DFT results

## RaNbO3 (Pm-3m)
DFT-HSE06 results
largest atom-resolved magnetic moment: 0.13 μ_B
Js: 0.04 T

## BaSiC (F-43m)
DFT-r2SCAN results
largest atom-resolved magnetic moment: 0.16 μ_B
Js: 0.08 T
spin polarization ratio at the Fermi energy (absolute value): 97 %
energetic preference for ferromagnetism over the lowest-lying alternative ordering: 27 meV per magnetic atom

## Ni2Pd3O8 (R-3m)
r²SCAN+U results
largest atom-resolved magnetic moment: 1.70 μ_B
Js: 0.00 T
energetic preference for ferromagnetism over the lowest-lying alternative ordering: -78 meV per magnetic atom

## DyCuO3 (Pnma)
r²SCAN+U results
remark: 4f moments left out
largest atom-resolved magnetic moment: 0.85 μ_B
Js: 0.00 T

## FeCo2B3 (Cmcm)
DFT-r2SCAN results
remark: the magnetic order is undecided
largest atom-resolved magnetic moment: 1.18 μ_B
Js: 0.00 T
spin polarization ratio at the Fermi energy (absolute value): 0.00 %
energetic preference for ferromagnetism over the lowest-lying alternative ordering: -2 meV per magnetic atom

## ScFe2Ga (I4/mmm)
DFT-r2SCAN results
largest atom-resolved magnetic moment: 2.75 μ_B
Js: 0.00 T
spin polarization ratio at the Fermi energy (absolute value): 0.00 %
energetic preference for ferromagnetism over the lowest-lying alternative ordering: -64 meV per magnetic atom

## Na2PbNiO4 (C2/c)
DFT-r2SCAN results
largest atom-resolved magnetic moment: 1.61 μ_B
Js: 0.00 T
energetic preference for ferromagnetism over the lowest-lying alternative ordering: -1 meV per magnetic atom

## Bi2Mn2O7 (I-42d)
r²SCAN+U results
largest atom-resolved magnetic moment: 2.67 μ_B
Js: 0.00 T
energetic preference for ferromagnetism over the lowest-lying alternative ordering: -4 meV per magnetic atom

## Ni2CoIr3S8 (R-3m)
DFT-r2SCAN results
largest atom-resolved magnetic moment: 0.88 μ_B
Js: 0.00 T
spin polarization ratio at the Fermi energy (absolute value): 0.00 %
energetic preference for ferromagnetism over the lowest-lying alternative ordering: -31 meV per magnetic atom

## Mg3VS4 (P63/mmc)
r²SCAN+rVV10 results
largest atom-resolved magnetic moment: 2.30 μ_B
Js: 0.00 T
energetic preference for ferromagnetism over the lowest-lying alternative ordering: -223 meV per magnetic atom

## MnTiS2 (P-6m2)
DFT-r2SCAN results
largest atom-resolved magnetic moment: 4.10 μ_B
Js: 0.00 T
spin polarization ratio at the Fermi energy (absolute value): 0.00 %
energetic preference for ferromagnetism over the lowest-lying alternative ordering: -88 meV per magnetic atom

## La4YCu (Cmcm)
DFT-r2SCAN results
largest atom-resolved magnetic moment: 0.06 μ_B
Js: 0.00 T
spin polarization ratio at the Fermi energy (absolute value): 0.00 %
energetic preference for ferromagnetism over the lowest-lying alternative ordering: -20.5 meV per magnetic atom